Simulation summary

[r2SCAN+rVV10 with HSE06 band edges] RuSi(110) contacted by Pd(110) (remark: this method failed a lab check: a barrier's change between two metals on one substrate): φBn = 0.40 eV, φBp = 0.30 eV
[r2SCAN+rVV10] La₂O₂S(01-11) with a GaP(110) overlayer: work of interfacial separation = 0.75 J/m2, shortest interatomic distance across the interface = 1.92 Å, potential step due to the interface dipole = 1.57 eV
[r²SCAN] Cl interstitial at the MoSi₂(110)/Si(111) interface, 0.49 x 10^14 cm^-2 (remark: another sort of site lies lower; a nearly equal site gives another shift; the contact is strongly strained; an idealized interface; this method failed its lab check): impurity energy at the interface relative to the Si interior = -2.92 eV
[r2SCAN+rVV10 with HSE06 band edges] LiRhO₂(0001) contacted by TaC(100) (remark: this method failed a lab check: a barrier's change between two metals on one substrate): φBn = 1.75 eV, φBp = 1.63 eV
[r2SCAN+rVV10 with HSE06 band edges] La₂Zr₂O₇(110)/Bi₂Sn₂O₇(110) stack: valence band offset ΔEv (positive if lower in the substrate) = -0.63 eV
[r2SCAN+rVV10] P6/mmm AlB2(10-11) on P63/mmc MnAs(10-11): work of interfacial separation = 1.82 J/m2, shortest interatomic distance across the interface = 2.05 Å, contact potential difference Φ(film) − Φ(substrate) = 0.92 eV
[HSE06+SOC] Al0.9375Ga0.0625As/AlAs0.75Sb0.25 on GaAs(001): conduction band offset ΔEc (positive if lower in the first layer) = -0.091 eV, valence band offset ΔEv (positive if lower in the second layer) = -0.471 eV, theoretical energy gap of the first layer = 1.968 eV, theoretical energy gap of the second layer = 1.406 eV
[r2SCAN+rVV10] CeO₂(111) with a Pd₂Si(0001) overlayer: shortest interatomic distance across the interface = 1.70 Å, potential step due to the interface dipole = 0.02 eV
[HSE06+SOC] AlSb/Al0.625Ga0.375Sb on AlSb(001): conduction band offset ΔEc (positive if lower in the first layer) = -0.064 eV, valence band offset ΔEv (positive if lower in the second layer) = -0.192 eV, theoretical energy gap of the first layer = 1.543 eV, theoretical energy gap of the second layer = 1.286 eV
[r2SCAN+rVV10 with HSE06 band edges] BaO(001)–Sb(0001) interface: φBn = 2.19 eV
[r2SCAN+rVV10] Ca₄P₂O(001) with a Ca₂Ta₂O₇(100) overlayer: work of interfacial separation = 1.54 J/m2, shortest interatomic distance across the interface = 2.21 Å, potential step due to the interface dipole = 0.42 eV
[r²SCAN] NbN/O-terminated diamond(100): interfacial energy = -4.55 J/m2
[r2SCAN+rVV10 with HSE06 band edges] ZnGa₂Te₄(100)/BaHCl(001) stack: valence band offset ΔEv (positive if lower in the substrate) = 0.58 eV, conduction band offset ΔEc (positive if lower in the substrate) = -2.31 eV
[r2SCAN+rVV10] Te₂SO₇(110) with a Sn(100) overlayer (remark: this method failed a lab check: work of separation): work of interfacial separation = 0.55 J/m2
[r2SCAN+rVV10 with HSE06 band edges] Cmcm SrSn(010) on Pnma AlO2H(100) (remark: this method failed a lab check: a barrier's change between two metals on one substrate): φBn = 1.81 eV, φBp = 6.04 eV
[r2SCAN with HSE06 band edges] NiBi₂/InAlAs₂(110) (remark: this method failed its lab check): φBn = 0.68 eV, φBp = 0.68 eV
[r2SCAN with HSE06 band edges] a-HfSiO₄ with a GaW overlayer (remark: a learned potential made the glass; doubtful): φBp = 4.532 eV
[r2SCAN+rVV10] P63/m Si3N4(10-10) on P63/mmc Ti(0001), which rearranged (remark: this method missed its lab check): bulk static εr of the film material along the surface normal = 7.77, electronic contribution to the film material's bulk dielectric constant along the normal = 4.01
[r²SCAN] a-Ga₀.₇Ti₀.₃ON₀.₄₃/single-layer MoS₂ gate stack (remark: a learned potential made the glass; this method failed its lab check): density of the dielectric = 4.451 g/cm^3, optical permittivity of the dielectric = 4.398
[r2SCAN+rVV10] AgAlSe₂(110) with an InGaP₂(100) [zincblende (110)] overlayer, coincidence cell 2: work of separation (WoS) = 0.60 J/m2, shortest interatomic distance across the interface = 2.30 Å, interface dipole barrier = -0.07 eV
[r2SCAN+rVV10 with HSE06 band edges] MoO₃(100) contacted by TaSb₂(10-1) (remark: this method failed a lab check: a barrier's change between two metals on one substrate): φBn = 0.29 eV, φBp = 2.92 eV
[r²SCAN] a-SiO₂ with an AlTi overlayer (remark: a learned potential made the glass): effective work function = 4.082 eV, work function of the metal surface exposed by separating the interface = 4.020 eV
[r2SCAN with HSE06 band edges] Fe on BP(110) (remark: this method failed a lab check: a barrier's change between two contacts on one III–V crystal; this method failed a lab check: a barrier's change between two nitrides or other such compounds on Si or Ge): φBn = 1.03 eV, φBp = 0.92 eV
[r2SCAN+rVV10 with HSE06 band edges] MoSSe on WTeSe (remark: this method failed a lab check: barrier for holes): valence band offset ΔEv (positive if lower in the top layer) = 0.196 eV
[r2SCAN with HSE06 band edges] V3Pd on ZnO(0001) (remark: this method failed its lab check): φBn = -0.84 eV, φBp = 3.34 eV
[r2SCAN+rVV10] InAs(110)/CuAlTe₂(110) stack: valence band offset ΔEv (positive if lower in the substrate) = -0.28 eV
[r²SCAN] PtSi(110) contact on Si₀.₅Ge₀.₅(111) with B at the Ge or Si site of the interface, 1.25 x 10^14 cm^-2 (remark: an idealized interface; this method failed its lab check): ΔE vs. main interface site (Si site, PtSi atomic layer 1) = 0.00 eV, dopant energy on the Si sublattice deep inside PtSi, relative to the primary interface site = 0.92 eV
[r2SCAN+rVV10] P4/nmm HfSiS(001) on Pm-3n Nb3Au(100): work of interfacial separation = 2.38 J/m2, shortest interatomic distance across the interface = 2.58 Å, contact potential difference Φ(film) − Φ(substrate) = 0.28 eV
[r2SCAN+rVV10] P42/nmc HfO2(001), distorted by relaxation, on P42/mnm MoO2(001) (remark: this method missed its lab check): bulk static εr of the film material along the surface normal = 16.9, electronic contribution to the film material's bulk dielectric constant along the normal = 4.48
[r2SCAN+rVV10] BaZnO₂(10-10) with a SrIn₂O₄(100) overlayer: work of interfacial separation = 2.28 J/m2, shortest interatomic distance across the interface = 2.01 Å, potential step due to the interface dipole = 1.10 eV
[r2SCAN+rVV10] P63/mmc MoS2(0001) on P4/nmm BiOF(001): work of interfacial separation = 0.39 J/m2, shortest interatomic distance across the interface = 3.10 Å, potential step due to the interface dipole = -0.06 eV
[r²SCAN] Sr in Mo at 800 K: GB segregation free energy = -2.243 eV, minimum segregation energy = -2.639 eV, lattice volume expansion per solute atom = 9.227 Å3